DFT results

Formula	Case	Functional	Result
(0001)-oriented beta-Si3N4 with surface concentrations of 6.0 NH2/nm2 and 6.0 NH/nm2	reaction N-H* + SiH2I2 → N-SiHI2* + H2 (first ligand exchange), A_cell = 1.50 nm²	r²SCAN+rVV10	length of the new silicon–nitrogen bond in the reaction product 1.68 Å
α-cristobalite SiO2(101) with 4.9 single silanols per nm²	reaction O-SiH2I* + NH3 → O-SiH2(NH2)* + HI (co-reactant's ligand exchange; following O-H* + SiH2I2 → O-SiH2I* + HI; the grafted Si is bonded to one O of the surface), 1.63 nm² cell	r²SCAN+rVV10	r(Si-N), bond formed, in the product geometry 1.74 Å; r(H-O), bond formed, in the product geometry 1.00 Å